{"compound": "trigonal SnHf2S4Se2", "space_group": "P-3m1", "system": "+3.6% [0001]/[1-100] shear strain", "method": "HSE06+D3", "computed minimum direct band gap [eV]": 1.746, "strain energy Es [meV/atom]": 0.406, "shear stress σs [GPa]": 0.135}
{"compound": "rhombohedral Zn2Hg2CdSe5", "space_group": "R3m", "system": "(0001) in-plane biaxial strain of +2.4%", "method": "r2SCAN+D4", "strain energy Es [meV/atom]": 8.335, "mean biaxial stress (tension positive) [GPa]": 2.081}